Compound; Symmetry; Case; Method; Remark; Result
β-ZrF4(100); -; top Zr atom (originally bonded to 6 F) carrying 2 OCH3 (the surface has 2 F fewer), 1.54 nm² cell; r2SCAN+rVV10; a state may be metastable; "Bader atomic charge of Zr 2.77 e; combined Bader charge of the ligands -1.13 e; Zr atom outward displacement 0.02 Å; minimum Zr-surface bond length 2.07 Å; CN of Zr to the surface (remaining bonds, excluding ligands) 4"
Ru_Si defect in the terminating Si plane of the C54 TiSi₂(111) surface; -; axis convention a < b < c; rev-vdW-DF2; "this method missed its lab check on pure metals; the clean surface is partly reconstructed"; "ΔE_sub (Ru from Ru(s), Si to Si(s)) 1.06 eV; solute segregation energy (zero at the corresponding site 4.4 Å deep, negative where this site is more stable) -0.04 eV"
gaseous Hf(NEt2)3; -; name: tris(diethylamido)hafnium; PBE0-D3(BJ)//ωB97X-D3(BJ); not checked against measurements; "IE_v 5.17 eV; adiabatic IP (cation undergoes rearrangement) 4.60 eV"
the gas-phase ion-pair formation e⁻ + SbF5 → SbF4⁺ + F⁻ + e⁻; -; -; PBE0-D3(BJ)//ωB97X-D3(BJ); not checked against measurements; thermochemical threshold at 0 K 10.78 eV
amorphous In-Ga-Zn-O (In:Ga:Zn = 2:1:1); -; "O atom (bonded to 2 In and 1 Ga; 2.61 Å from the defect) at an O vacancy holding two H (charge 0; as two H on metals; the missing O was bonded to 2 Ga and 1 Zn; nearest metals Ga at 1.9 Å, Zn at 1.9 Å, Ga at 2.2 Å, Ga at 2.8 Å and In at 3.6 Å)"; HSE06 on r2SCAN geometries; "such values missed their lab check; a learned potential made the glass; includes a lasting rearrangement of the glass"; ¹⁷O quadrupolar coupling constant C_Q 5.64 MHz
elementary step N₂H₄* + O* → NH₂NH* + OH* on Ru(0001); -; -; harmonic transition-state theory on optB88-vdW//rev-vdW-DF2; the same calculation in rev-vdW-DF2 missed its lab check on barriers; "200 °C forward rate constant per site at unit coverages, log10(k/s⁻¹) 7.8; 300 °C forward rate constant per site at unit coverages, log10(k/s⁻¹) 8.6; 400 °C forward rate constant per site at unit coverages, log10(k/s⁻¹) 9.2; log10 of the backward rate constant in site⁻¹ s⁻¹ at 300 °C and unit coverages 8.5"
amorphous In-Ga-Zn-O (In:Ga:Zn = 5:1:6); -; O atom (bonded to 2 In, 1 Ga and 1 Zn at 2.02 to 2.22 Å), defect-free, melt-quenched sample 1; DFT-r2SCAN; "such values missed their lab check; a learned potential made the glass"; "¹⁷O quadrupolar coupling constant C_Q -2.16 MHz; η (EFG) 0.35"
the aqueous conversion of [In(C2H3N3)(H2O)5]³⁺ (octahedral, singlet, ligand bound by 1 ring N, protonated at ring N) to [In(C2H3N3)(H2O)6]³⁺ (pentagonal bipyramidal, singlet, ligand bound by 1 ring N, protonated at ring N); -; "balanced by liquid water; ligand, in any protonation state: 1,2,3-triazole"; r2SCAN-D4/SMD//B3LYP-D4 with no outer waters; not checked against measurements; ΔG°(25 °C) 14.6 kJ mol⁻¹
short-circuited Pt(001)/BaTiO₃(001)/Pt(001) capacitor with a tetragonal P4mm film; -; 17 cation planes thick, ending in TiO2, fcc Pt strained to fit the film, abrupt single-domain model, planes counted from the interface that the polarization points away from; r2SCAN+rVV10; not checked against measurements; "Bader charge averaged over the cations in cation plane 1 2.17 e; Bader charge averaged over the cations in cation plane 2 1.57 e; Bader charge averaged over the cations in cation plane 3 2.29 e; Bader charge averaged over the cations in cation plane 4 1.56 e; Bader charge averaged over the cations in cation plane 5 2.30 e; Bader charge averaged over the cations in cation plane 6 1.56 e"
CH₃N adspecies on the Si-terminated (011) surface of IrSi (cell axes b < a < c); -; -; r2SCAN+rVV10//rev-vdW-DF2; the same calculation in rev-vdW-DF2 missed its lab check; formation energy (gas-phase references: CH₄, NH₃, H₂) 1.26 eV
B-Nb2O5; C2/c; interstitial Mg; DFT-HSE06; this charge state isn't settled; closest magnesium–oxygen distance, charge state +2 1.97 Å
amorphous In-Ga-Zn-O (In:Ga:Zn = 1:1:2); -; "O atom (neighbours Zn at 2.05 Å (which has 4 O), In at 2.18 Å (6 O), In at 2.21 Å (5 O), In at 2.29 Å (5 O); 2.87 Å from the defect) at an O vacancy holding one H (charge +1; as H on metal; the missing O was bonded to 1 In, 1 Ga and 2 Zn; nearest metals Zn at 1.9 Å, Ga at 1.9 Å, In at 2.2 Å, Zn at 2.4 Å and In at 3.4 Å)"; HSE06 ΔSCF on r2SCAN geometries; "not checked against measurements; a learned potential made the glass; without the cell's charged background, about 0.2 eV higher per unit of positive charge"; O 1s BE shift vs. mean O BE of the defect-free film -0.49 eV
Ta(OEt)5 adsorbed on hydroxylated α-Al2O3(0001), with 15.3 bridging OH per nm²; -; undissociated, 0.73 molecules/nm²; r2SCAN+rVV10; -; "Q_Bader(adsorbate), net -0.04 e; ΔE_vac on adsorption -0.12 eV"
Si(111), with one H on each top Si atom; -; etch step (*Si)GeCl3 → *SiCl + GeCl2(g) (GeCl2 leaving), 1.15 nm² cell; r2SCAN+rVV10; its k-points omit Γ, so the gap may be too wide; "calculated E_g of the thin slab before reaction, surface states included 1.43 eV; calculated electronic band gap of the thin slab in the transition structure, with surface states included 1.27 eV; calculated band gap E_g of the thin slab after reaction (surface states included, any gas-phase product removed) 1.43 eV"
gaseous ZrCl3(OtBu)⁺; -; doublet, cation of: (tert-butoxo)trichlorozirconium; ωB97X-D3(BJ); -; "q_Hirshfeld(Zr) 0.75 e; Hirshfeld charge on each Cl atom -0.11 e; Hirshfeld charge on the tert-butoxide ligand 0.58 e; Hirshfeld atomic spin population of zirconium 0.02; per-atom Cl Hirshfeld spin population 0.02; Hirshfeld ρ_spin(OtBu) 0.96"
Si(001)-2×1 with H background coverage around the reaction site and one As surface atom at the nearest like site not bonded to that site; -; reaction SiHCl3(g) → SiHCl2* + Cl* (dissociative adsorption) at the two atoms of one dimer (bare Si and bare Si), As site unoccupied by H, 2.36 nm² periodic cell; transition-state theory on r2SCAN+rVV10; this method missed its lab check on barriers; "log rate (base 10, s⁻¹ per free site) with the gas at 1 Torr as the initial state, at 400 °C 2.0; log rate (base 10, s⁻¹ per free site) with the gas at 1 Torr as the initial state, at 600 °C 1.9; log rate (base 10, s⁻¹ per free site) with the gas at 1 Torr as the initial state, at 800 °C 1.9; log rate (base 10, s⁻¹ per free site) with the gas at 1 Torr as the initial state, at 1000 °C 1.9; log10 of the surface reaction rate constant in s⁻¹, starting from the adsorbed state, at 400 °C 10.4; log10 of the surface reaction rate constant in s⁻¹, starting from the adsorbed state, at 600 °C 10.7"
ZrO₂ (Pca2₁); -; (111) film, biaxial strain ε = +1%, uniform switching, tetragonal pathway; r2SCAN+rVV10; not checked against measurements; "polarization reversal barrier 38.5 meV per formula unit; P_s = ΔP/2 along the c axis 51.0 μC/cm2; P_s along the film normal 29.4 μC/cm2"
antiparallel bilayer of BN in Ab Cb stacking; -; stacking sequence read from the bottom up, capital letters denote anions; rev-vdW-DF2; not checked against measurements; "VBM relative to the vacuum level above -6.014 eV; conduction band edge with respect to the vacuum level above the slab -1.905 eV"
orthorhombic ZrAu₃; Pmmn; a < b setting; DFT-HSE06; not checked against measurements; "ballistic-limit conductance per cross-sectional area, current crossing the (111) plane 0.503 ×10¹⁵ S/m²; ballistic conductance per area, mean over all planes 0.525 ×10¹⁵ S/m²"
gas-phase electron-impact dissociative ionization e + Ti(SiH₃)Cl₃ → TiCl₃⁺ + SiH₃ + 2e; -; -; CCSD(T)//ωB97X-D3(BJ); "not checked against measurements; some of this molecule's thresholds have a large triples correction"; thermochemical threshold at 0 K 10.68 eV
α-cristobalite SiO₂(101) with 4.9 Q3 silanols (single Si-OH) per nm²; -; "reaction O-Hf(OEt)3* → O-Hf(OH)(OEt)2* + CH2=CH2 (alkene elimination; following O-H* + Hf(OEt)4 → O-Hf(OEt)3* + EtOH; the grafted Hf is bonded to one O and one OH of the surface), slab model with a 1.63 nm² lateral cell"; RPBE//r2SCAN+rVV10; not checked against measurements; "reaction energy with products at infinite separation 0.41 eV; ΔE_r at the best site identified, products at infinite separation 0.30 eV; ΔE(ads. products), pre-desorption reaction energy 0.57 eV; E_des of the gaseous product -0.15 eV"
wurtzite aluminum nitride; P6₃mc; Pt_Al defect, relaxed off-site Pt configuration, -3 charge state; DFT-r2SCAN; -; Pt displacement from the ideal lattice site 0.57 Å
a shorted capacitor of polar (Pca21) Hf0.5Zr0.5O2 (111) between Ru(0001) electrodes; -; 6 cation planes thick, ordered alloy, hcp Ru strained to fit the film, abrupt single-domain model, polarization counted from cubic fluorite, with 1/4 O added for each outermost cation at its top interface, polarized toward the top interface; TASK on r2SCAN+rVV10 geometries; not checked against measurements; out-of-plane internal field E_int in the film (positive if parallel to the polarization) 0.9 MV/cm
monoclinic P21/c Hf₀.₅Zr₀.₅O₂ with 18.8% cation-site Tm doping and 4.69% of O sites vacant for charge compensation; -; relaxed lattice parameters and positions (zero stress), one Hf₁₃Zr₁₃Tm₆O₆₁ SQS, no configurational averaging; r2SCAN+rVV10; -; "effective CN of O 3.4; mean bond length around O 2.141 Å"